Computed values

* solid Er2(OtBu)2(C5H5)4, molecular crystal, space group P21/c, 2 formula units per primitive cell: rev-vdW-DF2 mean Er-O bond length 2.246 angstrom, mean Er-C bond length 2.665 angstrom, average bridged Er–Er distance 3.461 angstrom, shortest non-bonded C...H distance between molecules 2.68 angstrom, shortest intermolecular d(C···C) 3.29 angstrom, shortest intermolecular d(H···H) 2.21 angstrom